- Tl3Ho3US8 in No. 166: r2SCAN+rVV10 electron DOS mass mde 8.7 m_0, Nc at room temperature 6.4e+20 per cm³, separation between the lowest conduction band and the next one of the same spin 0.19 eV, hole effective mass mh* 9.8 m_0, hole DOS mass mdh 5.2 m_0, NV (300 K) 3e+20 per cm³
- Rb2ScSi4O10F in No. 11: r2SCAN electron occupation of the 4p subshell per rubidium atom 6.0, normalized first moment of the occupied Rb 4p projected density of states about the VBM -8.05 eV, electron occupation of the 3d subshell per scandium atom 1.1, normalized first moment of the occupied Sc 3d projected density of states about the VBM -2.48 eV, electron occupation of the 3p subshell per silicon atom 0.9, normalized first moment of the occupied Si 3p projected density of states about the VBM -4.47 eV
- FeOF3 in No. 2: r2SCAN+U+rVV10 volume 15 Å^3/atom
- Sr2Pd5Pt5 in No. 47: r2SCAN density of states at the Fermi energy including spin-orbit interaction 0.65 per eV per atom
- CuNbO3F in P-1: r2SCAN mean net atomic charge of Cu from Bader analysis 1.31 e, mean net atomic charge of Nb from Bader analysis 2.86 e, mean net atomic charge of O from Bader analysis -1.14 e, mean net atomic charge of F from Bader analysis -0.75 e
- BaGdNiFeO5 in No. 99: r2SCAN+U mean Ba Bader volume 21.7 Å^3, mean Gd Bader volume 13.9 Å^3, mean Ni Bader volume 9.4 Å^3, mean Fe Bader volume 8.7 Å^3, mean O Bader volume 12.6 Å^3
- La3ZnGaSe7 in No. 173: r2SCAN+rVV10 normalized first moment of the occupied Ga 4s projected density of states about the VBM -7.21 eV, electron occupation of the 4p subshell per gallium atom 1.8, electron occupation of the 4p subshell per selenium atom 4.7, normalized first moment of the occupied Se 4p projected density of states about the VBM -2.14 eV
- Y4Ga3Al in No. 25: r2SCAN fractional change in magnetic moment per fractional change in volume -0.23, modulus of hydrostatic compression 70.0 GPa